Calculated properties

Calculations on the gas-phase ion-pair formation e⁻ + NbF5(PMe3) → NbF5⁻ + PMe3⁺ + e⁻ with B2GP-PLYP-D3(BJ)//ωB97X-D3(BJ) (remark: not checked against measurements) yield a thermochemical threshold E_th(0 K) of 7.09 eV.

Calculations on the dissociative attachment of a free electron to PtCl2(CO)2 (gas phase, products PtCl(CO)2⁻ and Cl) with CCSD(T)//ωB97X-D3(BJ) (remark: not checked against measurements) yield a thermochemical threshold E_th(0 K) of 0.22 eV.

Calculations on the gas-phase dissociative ionization e⁻ + NbF5(NHMe2) → NbF5⁺ + HNMe2 + 2 e⁻ with ωB97M-V//ωB97X-D3(BJ) (remark: not checked against measurements) yield a thermochemical threshold E_th(0 K) of 14.61 eV.

Calculations on the gas-phase dissociative ionization e⁻ + Cr(C6H6) → Cr⁺ + C6H6 + 2 e⁻ with PBE0-D3(BJ)//ωB97X-D3(BJ) (remark: not checked against measurements) yield a thermochemical threshold E_th(0 K) of 7.26 eV.

With PBE0-D3(BJ)//ωB97X-D3(BJ), we obtain for the gas-phase dissociative electron attachment e⁻ + WO2(OtBu)2 → WO2(OtBu) + OtBu⁻ (remark: not checked against measurements) a thermochemical threshold E_th(0 K) of 3.05 eV.

With B2GP-PLYP-D3(BJ)//ωB97X-D3(BJ), we obtain for the gas-phase dissociative electron attachment e⁻ + NbCl5(NCMe) → NbCl5⁻ + MeCN (NCMe: acetonitrile) (remark: not checked against measurements) a thermochemical threshold E_th(0 K) of -2.25 eV.

Calculations on the gas-phase dissociative ionization e⁻ + AsMe2(OiPr) → AsMe(OiPr)⁺ + CH3 + 2 e⁻ with PBE0-D3(BJ)//ωB97X-D3(BJ) (remark: not checked against measurements) yield a thermochemical threshold E_th(0 K) of 9.77 eV.

With B2GP-PLYP-D3(BJ)//ωB97X-D3(BJ), we obtain for the NiPr2⁻ + YCl2 fragmentation channel in DEA to gaseous YCl2(NiPr2) (remark: not checked against measurements) a thermochemical threshold E_th(0 K) of 3.25 eV.

With PBE0-D3(BJ)//ωB97X-D3(BJ), we obtain for the gas-phase dissociative ionization e⁻ + Al(OH)(Me-amd)2 → Al(Me-amd)2⁺ + OH + 2 e⁻ (Me-amd: N,N'-dimethylacetamidinato) (remark: not checked against measurements) a thermochemical threshold E_th(0 K) of 9.09 eV.

Calculations on the gas-phase dissociative ionization e⁻ + Cr(CO)4(CNMe) → Cr(CO)3(CNMe)⁺ + CO + 2 e⁻ (CNMe: methyl isocyanide) with PBE0-D3(BJ)//ωB97X-D3(BJ) (remark: a ground state's spin is unsure) yield a thermochemical threshold E_th(0 K) of 7.84 eV.

With ωB97M-V//ωB97X-D3(BJ), we obtain for the gas-phase dissociative ionization e⁻ + ScH(tBu)2 → Sc(tBu)2 + H⁺ + 2 e⁻ (remark: not checked against measurements) a thermochemical threshold E_th(0 K) of 16.77 eV.

With r²SCAN-D4//ωB97X-D3(BJ), we obtain for the gas-phase dissociative ionization e⁻ + MnCp(CO)(NCMe) → Mn(CO)(NCMe) + Cp⁺ + 2 e⁻ (NCMe: acetonitrile) (remark: not checked against measurements; a ground state's spin is unsure) a thermochemical threshold E_th(0 K) of 11.31 eV.